First-principles data

According to DFT-PBE, HfZr2SnS8 [C2/m] has a V/N of 24.1 Å3/atom.